First-principles data

Ga5AlP4As2 (No. 156), uniaxially strained by -2% along [11-20] by HSE06 → theoretical band-gap energy 0.89 eV
CsSnH (No. 40), applied [010]–[100] shear of +1.5% by HSE06 (remark: without LO-TO splitting) → ω_max(Γ) 1570 cm⁻¹